DFT results

compound	symmetry	method	atomic volume [Å³ per atom]
rhombohedral Ba3Y4O9	R32, #155	PBE	17.3